At the r2SCAN ΔSCF on HSE06 geometries level, the mean line of the regular Ge atoms inside the amorphous GeO2 in a stack of GeO2 on Ge(001) (remark: one small model of the interface; includes this model's interface dipole) shows a difference of the Ge 2p binding energy from that of gaseous GeH4 (the solid's counted from the valence band maximum of Ge, and the gas's from the vacuum level) of -5.12 eV.